Calculations on an In atom (bonded to 5 O; to 6 O without the defect; 2.53 Å from the defect) at an O vacancy holding one H (charge +1; as H on metal; the missing O was bonded to 4 In; nearest metals In at 2.1 Å, In at 2.1 Å, In at 2.4 Å, In at 2.5 Å and In at 3.6 Å) in amorphous In-Zn oxide (In:Zn = 1:1) with r²SCAN (remark: such values missed their lab check, which had only other elements; a learned potential made the glass) yield a ¹¹⁵In NQCC (C_Q) of -238 MHz and an EFG asymmetry parameter η of 0.78. With harmonic transition-state theory on optB88-vdW//rev-vdW-DF2, we obtain for the reaction CH2OH* → HCHO* + H* on Ni/Si-terminated NiSi(010) (axes b < a < c) (remark: the same calculation in rev-vdW-DF2 missed its lab check on barriers) a log10(k_1/s⁻¹), forward step, T = 200 °C of 11.0, a log10(k_1/s⁻¹), forward step, T = 300 °C of 11.4, a log10(k_1/s⁻¹), forward step, T = 400 °C of 11.6 and a log10 of the reverse rate constant in s⁻¹ at 300 °C, per site at unit coverages of 2.5. Calculations on a C atom (bonded to 3 H and C) of intact adsorbed BuSH on adsorbate-free Mo(110) (surface concentration Γ = 0.89 nm⁻²) with r2SCAN ΔSCF on r2SCAN+rVV10 geometries (remark: not checked against measurements; at best metastable, as a reacted form is lower) yield an initial-state part of the C 1s shift (relative to C bonded to 3 H and C in gaseous BuSH, after adding the adsorbate-free surface's work function) of 0.69 eV. Calculations on the gas-phase ion-pair formation e⁻ + LaCl3(NH3) → LaCl3⁻ + NH3⁺ + e⁻ with CCSD(T)//ωB97X-D3(BJ) (remark: not checked against measurements) yield a reaction threshold energy from thermochemistry at 0 K of 9.87 eV. Calculations on a Zn atom (bonded to 4 O; 2.35 Å from the defect) at interstitial H (charge -1; as a hydroxyl; nearest metals Zn at 2.3 Å, Zn at 2.5 Å, Zn at 2.7 Å, In at 2.7 Å and In at 2.8 Å) in amorphous oxide with a metal composition of In:Ga:Zn = 4:2:3 with LAK on r2SCAN geometries (remark: such values missed their lab check; a learned potential made the glass; it may ionize in a larger cell; metals trap two of the electrons, and in HSE06 such forms are almost never as stable as charge +1) yield an electric quadrupole interaction constant C_Q(⁶⁷Zn) of 11.9 MHz. Calculations on a B atom (in BCl2; bonded to 2 Cl, and to Ir of the surface) of reacted BCl3 (split into BCl2 (on Ir) and Cl (on Ir)) on bare Ir(111) (coverage 0.98 per nm²) with PBEsol ΔSCF on r2SCAN+rVV10 geometries (remark: not checked against measurements; other products may be lower) yield a B 1s BE shift from B with 3 bonded Cl neighbors in BCl3 vapor (WF of the adsorbate-free surface added) of -3.61 eV. With GGA-PBEsol, we obtain for NbOI2-structured monolayer NbOBr2 (at -2% strain along the metal-oxygen chain axis with the other axis held, in a form with no polar shift, on the polar form's lattice) (remark: not checked against measurements; it has no polar well) an E_tot − E_tot(polar) of 0.0 meV per 8-atom cell. With LAK ΔSCF on r2SCAN geometries, we obtain for an O atom (neighbours Ga at 1.79 Å (which has 4 O), Zn at 1.96 Å (3 O), In at 2.14 Å (5 O); 2.43 Å from the defect) at interstitial H (charge -1; as H on metal; nearest metals Zn at 1.7 Å, In at 1.8 Å, In at 2.7 Å, Zn at 3.3 Å and In at 3.4 Å) in amorphous oxide with a metal composition of In:Ga:Zn = 1:3:6 (remark: not checked against measurements; a learned potential made the glass; usually not the lowest form at this charge; without the cell's charged background, about 0.2 eV higher per unit of positive charge) an O 1s core-level shift (CLS) from the mean O binding energy in the pristine film of -0.30 eV. Calculations on gaseous Mo(NtBu)Me (name: (tert-butylimido)(methyl)molybdenum) with ωB97X-D3(BJ) yield a Mo Hirshfeld charge of 0.48 e, a q_Hirshfeld(NtBu) of -0.23 e, a methyl ligand charge (Hirshfeld) of -0.26 e, a Mo Hirshfeld spin population of 3.00, a Hirshfeld spin population (N_α − N_β) of the tBuN moiety of -0.06 and an integrated Hirshfeld spin density on the methyl group of 0.07. Calculations on thermal ALD of TiSi2 on Si-terminated C54-TiSi2(111) from Ti(N(CH3)2)3Cp, then SiH2I2 (doses: 10 Pa for 2 s then 100 Pa for 10 s, with 5 s purges) with a mean-field microkinetic model on RPBE//rev-vdW-DF2 (worse than guessing on published processes) (remark: this model missed its lab check; the model has no sink for the precursor's carbon, so any that stays limits growth; saturation is unsure, as dense layers rebuild the surface; no growth of TiSi2; that may be false, as this functional puts deposition too far uphill) yield a net number of Si atoms deposited per unit area per cycle at 100 °C of 0.00 atoms/nm², a net number of Ti atoms deposited per unit area per cycle at 100 °C of 0.00 atoms/nm², a net number of Si atoms deposited per unit area per cycle at 200 °C of 0.00 atoms/nm² and a net number of Ti atoms deposited per unit area per cycle at 200 °C of 0.00 atoms/nm². Calculations on the gas-phase dissociation SiH3(NsBu2)⁺ → SiH3 + NsBu2⁺ (rearranged) with ωB97M-V//ωB97X-D3(BJ) (remark: not checked against measurements) yield a reaction energy for dissociation at 0 K of 0.66 eV. Calculations on an adlayer of WCp on Si-terminated tetragonal WSi2(112) (in-plane cell area 1.24 nm²) with optB88-vdW//rev-vdW-DF2 (remark: not checked against measurements; at best metastable in rev-vdW-DF2; a forced packing, past saturation) yield an E_form per adsorbate (mean, 4.8 nm⁻², reference states W(s), CH4(g), H2(g)) of 5.56 eV. Calculations on the metathesis reaction ScCl3 + Al(C2H5)3 → Sc(C2H5)Cl2 + Al(C2H5)2Cl in the gas phase with ωB97X-D3(BJ) yield a ΔS_rxn at 298 K and 1 bar of 16.3 J/(mol K) and a zero-point vibrational energy contribution to the heat of reaction of -1.6 kJ/mol. Calculations on a freestanding 3-nm-thick (101)-oriented thin film of copper dialuminide (CuAl2) in I4/mcm (48 atomic layers thick, terminated on each side by Al 0.34 Å above the next Cu plane before relaxation, current in the [1-1-1] direction at 300 K) with PBEsol on rescaled r2SCAN geometries (remark: not checked against measurements) yield a ballistic conductance per unit width G/W of 22.3 G₀/nm, a G_ballistic/A of 0.576 ×10¹⁵ S/m², an area-normalized ballistic conductance relative to bulk of 0.586 and a relative conductivity σ/σ_bulk (constant-τ approximation, same τ for both) of 0.385. Calculations on hydrogen atoms randomly occupying nitrogen lattice sites in dimolybdenum nitride (Mo2N) in I41/amd (mean over directions with stationary atoms, defect-to-lattice-site ratio 6.2:100, or 19% of the nitrogen positions) with PBEsol + Kubo-Greenwood (remark: not checked against measurements; the perfect host distorts too; even the perfect host changes shape in PBEsol, so it may not keep this structure) yield a ρ_0 of 55.9 micro-ohm cm and a residual electrical resistivity normalized by defect concentration of 8.9 μΩ cm per % of sites. Calculations on S in place of one Ru atom 0.2 Å below the Ru/Si-terminated CsCl-type RuSi(110) surface (S relaxes off the site) with rev-vdW-DF2 (remark: this method missed its lab check on pure metals) yield an E_f(S_Ru) referenced to H2S(g) − H2(g) and solid Ru of 0.15 eV and a segregation energy ΔE_seg referenced to a like site 4.2 Å beneath the surface (negative values favour this site) of -3.76 eV. Calculations on the isolated neutral Al–V diatomic system (lowest state found, E(AB) − E(A) − E(B)) with scalar-relativistic r2SCAN (remark: not checked against measurements; r2SCAN's free V atom has a configuration that isn't the lowest in CCSD(T)) yield a two-body interaction energy at 0.8 Å separation of 163.3 eV, a two-body interaction energy at 0.9 Å separation of 106.1 eV, a two-body interaction energy at 1 Å separation of 67.19 eV, a two-body interaction energy at 1.1 Å separation of 42.33 eV, a two-body interaction energy at 1.2 Å separation of 27.14 eV and a two-body interaction energy at 1.3 Å separation of 17.62 eV. With HSE06, we obtain for W_i in zinc-blende Si0.5Ge0.5 (atomically ordered alloy, net magnetization 1 μB/cell (q = +1), 0 μB/cell (q = 0)) a (0/+) level relative to the valence band maximum of 0.30 eV and a (0/+) level's depth below the conduction band minimum of 0.79 eV. With rev-vdW-DF2, we obtain for a vacancy of S in free-standing monolayer WS2 (2H) under 2% biaxial compression a most stable charge state for E_F at midgap of 0.00 e. With one-shot HSE06 on r2SCAN+rVV10 orbitals and geometries, we obtain for a freestanding GaN thin film with (10-10) orientation and 6 cation layers derived from the wurtzite structure (P63mc) (after in-plane lattice relaxation, areas referred to the as-cut slab, bare surfaces) (remark: not checked against measurements; the k-mesh can miss a band edge) an electron affinity measured from the bulk E_C to the mean of the two surface vacuum levels of 3.43 eV. With r2SCAN ΔSCF on r2SCAN+rVV10 geometries, we obtain for a Cl atom (in ClMoO2; bonded to Mo) of the adsorbed product of the step N-H* + MoO2Cl2 → N-MoO2Cl* + HCl on NH2/H-terminated Si(100)-(2×1) (one of each per dimer, all NH2 on the same side of the dimer row) (surface concentration Γ = 0.85 nm⁻²) (remark: not checked against measurements; the product may have lower forms) an initial-state contribution to the chlorine 2p3/2 chemical shift from chlorine bonded to molybdenum in MoO2Cl2 vapour of -1.37 eV. With B2GP-PLYP-D3(BJ)//ωB97X-D3(BJ), we obtain for gas-phase negative ion formation via e⁻ + GaHI2 → GaHI⁻ + I (remark: not checked against measurements) a reaction threshold energy from thermochemistry at 0 K of 0.96 eV. Calculations on an O atom (bonded to 2 In, 1 Ga and 1 Zn; to 1 In, 1 Ga and 1 Zn without the defect; 3.89 Å from the defect) at interstitial H (charge -1; as H on metal; nearest metals Zn at 1.7 Å, In at 1.8 Å, Ga at 2.8 Å, In at 3.2 Å and Zn at 3.2 Å) in amorphous In-Ga-Zn oxide (In:Ga:Zn = 1:3:2) with r²SCAN (remark: such values missed their lab check; a learned potential made the glass; the structure isn't a minimum in HSE06; usually not the lowest form at this charge) yield a ¹⁷O quadrupolar coupling constant C_Q of 3.33 MHz and an EFG asymmetry parameter η of 0.69. Calculations on gaseous CFCl3 (name: trichlorofluoromethane) with ωB97M-V//ωB97X-D3(BJ) yield an energy change on geometry relaxation after vertical ionization of the neutral (cation breaks into loosely associated fragments) of -0.46 eV.